First-principles data

Ca<sub>2</sub>ZnCdP<sub>2</sub> in Cm, no. 8, superlattice period 1 + 1
functional: HSE06 hybrid DFT
theoretical electronic band gap: 1.42 eV

zinc-blende ZnSe in F-43m
functional: HSE06 hybrid DFT
theoretical electronic band gap: 2.37 eV
experiment: band gap = 2.6 eV (cubic)

MnNiSeS in Pmm2, no. 25, superlattice period 1 + 1
functional: DFT-LDA
theoretical electronic band gap: 0.00 eV

SrAgBiS3 in P21/m
functional: DFT-LDA
theoretical electronic band gap: 0.95 eV